DFT results

Compound & Space group & experiment & Method & Remark & E_form [eV per atom] \\
\hline
lanthanum gallium silicide La2GaSi & #26 & - & HSE06 & - & -0.78 \\
HfZrTiSe6 & P3m1 & - & rVV10 & - & -1.21 \\
La3CuSiSe7 & #173 & - & r²SCAN+D3(BJ) & - & -1.71 \\
Ga2B2AsSb3 & R3m & - & r2SCAN & - & 0.11 \\
scandium silver telluride ScAgTe2 & #156 & - & PBEsol & - & -0.72 \\
LaYCu2Ga2 intermetallic & #164 & - & rev-vdW-DF2 & doubtful: it includes the strain energy of another functional's geometry & -0.51 \\
CoNi5 intermetallic & #65 & - & vdW-DF-cx & doubtful: it includes the strain energy of another functional's geometry & 0.00 \\
KTlO2 & P-3m1 & - & SevenNet-0 (machine-learned potential) & - & -1.02 \\
corundum-type Ti2O3 & - & formation enthalpy = -1520.9 kJ/mol (β, 298 K) & r²SCAN+rVV10 & - & -3.23 \\
GePtO4 & #109 & - & MS-B86bl & - & -0.93 \\
calcium palladium phosphide CaPdP & #194 & - & rev-vdW-DF2 & - & -1.04 \\
Y6ZnAg intermetallic & #139 & - & r2SCAN & - & -0.15 \\